First-principles data

Formula & Space group & System & Theory & Remark & Result & experiment \\
\hline
In2AsSb & I-42d & (110) surface, 6.7 Å film & LDA & - & electron affinity 4.7 eV & - \\
ordered Sc$_{0.375}$In$_{0.375}$Ga$_{0.25}$N & C2/m & neutral $\mathrm{V_{N}}$ (site 1 of 5), 48-atom cell, μ$_i$ = μ$_i$(pure element) & r²SCAN+rVV10 & doubtful: it includes the strain energy of another functional's geometry & formation energy 2.9 eV & - \\
plattnerite (PbO$_2$) & - & $\mathrm{Ga_{Pb}}$, 1 in every 8 substituted & MS2 & - & calculated gap between filled and empty levels 0.000 eV & - \\
ordered Cd$_{0.6}$Hg$_{0.4}$Se & R3m & - & r2SCAN & - & calculated smallest direct gap 0.190 eV & - \\
Cd6SSe5 & P31m & (10-10) surface, 12.8 Å film & r2SCAN & - & calculated band gap 1.8 eV & - \\
LaRh6Se8 & R-3 & N substituting for Se (3-fold site), 1 in 16 & r²SCAN+SOC & doubtful: it includes the strain energy of another functional's geometry & substitution energy 1.7 eV & - \\
scheelite-type BaWO4 & I41/a & Ag substituting for W, 1 in 8 & r2SCAN & doubtful & calculated gap between filled and empty levels 0.500 eV & - \\
VMoMnFeAl & R3m & - & r2SCAN & - & volume 12 Å³ per atom & - \\
ordered YSc$_{0.75}$In$_{0.25}$N$_2$ & R3m & neutral $\mathrm{V_{Sc}}$ (site 3 of 3), cell size N$_{atoms}$ = 48 & r2SCAN & - & mean outward shift of the defect site's first shell of neighbours 0.178 Å; largest shift of a host atom 0.185 Å & - \\
Ca$_6$SeTe$_2$S$_3$ & C2 & - & M06-SX & - & calculated band gap 2.7 eV & - \\
Sc$_4$Rh$_2$PdZn & R$\bar{3}$m & neutral $\mathrm{V_{Zn}}$, 32-atom cell, μ$_i$ = μ$_i$(pure element) & r2SCAN & - & formation energy 0.8 eV & - \\
CoPt$_5$ & - & thin (110)-oriented layer, ~8 Å thick ({100} of the parent cubic lattice) & r2SCAN & - & work function 5.5 eV & - \\
face-centered cubic Ir & - & neutral $\mathrm{Ir_{i}}$, cell size N$_{atoms}$ = 27 & r2SCAN & - & largest shift of a host atom 0.373 Å & - \\
MgLa$_4$N & P$\bar{1}$ & $\mathrm{C_{N}}$, 1 in every 6 substituted & r2SCAN & - & substitution energy 2.4 eV & - \\
Ca$_2$PtPd$_3$Si$_4$ & P$\bar{4}$m2 & neutral $\mathrm{Pt_{Si}}$ (site 1 of 3), 40-atom cell, μ$_i$ = μ$_i$(pure element) & PET-OMAD-S (machine-learned potential) & - & formation energy 0.5 eV & - \\
Ti2ZnN & P63/mmc & Ru substituting for Zn, 1 in 8 & HSE06 & - & substitution energy 0.3 eV & - \\
fcc Tm & - & (001) surface, slab thickness = 7.5 Å & PBEsol & - & work function 2.7 eV & Tm (hcp, P63/mmc): work function = 3.12 eV (thermionic) \\
Sc4RhInGa2 & R-3m & (11-20) surface, 7.1 Å film & r2SCAN & - & surface energy 1.2 J/m² & - \\
RhPt$_8$Al$_2$ & C2/m & - & PET-OMat-S (machine-learned potential) & - & formation energy -0.5 eV per atom & - \\
Zr3TiMo2N6 & C2/m & (110) surface, 8.9 Å film & HSE06 & - & density of states within about 0.2 eV of the Fermi level 0.192 states/eV per atom & - \\
BaGeO$_3$ & P2$_1$2$_1$2$_1$ & (100) surface, slab thickness = 9.1 Å & r2SCAN & - & calculated smallest direct gap 4.308 eV & - \\
Co6Pd & I4/mmm & - & MEAM (force field) & - & shear modulus (Hill average) 99.14 GPa; Young's modulus (Hill average) 257.3 GPa; elastic constant C11 353.9 GPa; elastic constant C12 127.0 GPa; elastic constant C13 160.9 GPa; elastic constant C33 305.4 GPa & - \\
ZnBi2F8 & C2/m & S substituting for F (next to 1 Bi and 1 Zn), 1 in 32 & r2SCAN & - & net spin moment of the cell 1 μB; largest spin moment on one atom 0.641 μB & - \\
Al7P4Sb2As & P1 & - & r2SCAN & - & bulk modulus 77 GPa & - \\
ordered Sn$_{0.75}$Ge$_{0.25}$SSe & - & neutral $\mathrm{V_{Se}}$ (site 1 of 4) in a sheet, cell size N$_{atoms}$ = 36 & r2SCAN & - & ionization potential 5.8 eV & - \\
Zr$_2$Co$_2$Au & P4/mbm & - & AM05 & - & density of states within about 0.4 eV of the Fermi level 0.947 states/eV per atom & - \\
In$_7$As$_3$Sb$_4$ & C2/m & - & PBEsol & - & density of states within about 0.4 eV of the Fermi level 0.491 states/eV per atom & - \\
SrMgZnF$_6$ & P312 & - & BEEF-vdW & - & elastic Debye temperature 379.7 K & - \\
BaSiF$_6$ & Fm$\bar{3}$m & neutral $\mathrm{V_{Ba}}$, cell size N$_{atoms}$ = 32 & r²SCAN+D3(BJ) & - & calculated widest gap near the Fermi level 7.852 eV; calculated gap between filled and empty levels 0.000 eV & - \\
SnGe3SeTe3 & R3m & neutral Ge vacancy (site 3 of 3), 32-atom cell & TASK & - & calculated widest gap near the Fermi level 0.729 eV; calculated gap between filled and empty levels 0.000 eV & - \\
MgCu$_2$SiSe$_4$ & Pmn2$_1$ & $\mathrm{Bi_{Si}}$, 1 in every 4 substituted & r2SCAN & - & lattice constant a 8.034 Å; lattice constant b 6.880 Å; lattice constant c 6.596 Å; mean distance from the doped site to its 4 nearest neighbours 2.734 Å; change in volume per atom 3.754 % & - \\
WTi$_5$C$_4$Si$_2$ & P3m1 & $\mathrm{Bi_{Si}}$ (next to 6 Ti), 1 in every 8 substituted & HSE06 & - & density of states within about 0.4 eV of the Fermi level 0.233 states/eV per atom & - \\